DFT results

MgSiAs2 (Pna21) by PBEsol => electron effective mass 0.38 m_0